DFT results

When zirconium sulfide (Zr2S3) (P2_1/m) is calculated with r²SCAN, the bulk modulus B is 64 GPa. When AuSeO3 (P-1) is calculated with r2SCAN+rVV10, the bulk modulus B is 25 GPa. We ran r²SCAN on intermetallic La3Zn2Ga (P4/mmm) and found that its bulk modulus B is 50 GPa. When TiCoRhZn (F-43m) is calculated with r²SCAN, the bulk modulus B is 182 GPa. We ran r²SCAN on aluminum vanadium molybdenum oxide (AlVMoO7) (Pnma) and found that its bulk modulus B is 88 GPa. When vacancy-ordered double perovskite Cs2TeCl6 is calculated with r2SCAN+rVV10, the bulk modulus B is 16 GPa. When Y2Ru2Ge2C (C2/m) is calculated with r²SCAN, the bulk modulus B is 127 GPa. We ran r²SCAN on PtAu2Sn2Ge2 (C2/m) and found that its bulk modulus B is 93 GPa. We ran r²SCAN on lanthanum rhodium indium antimonide (La2Rh4InSb3) (P-4m2) and found that its bulk modulus B is 121 GPa. When Ba3ZnSb2O9 (P-3m1) is calculated with r²SCAN, the bulk modulus B is 140 GPa. We ran r²SCAN on intermetallic MgMo4Ir5 (P4/mmm) and found that its bulk modulus B is 272 GPa. We ran r²SCAN on intermetallic Pd3Pt7 (C2/m) and found that its bulk modulus B is 240 GPa.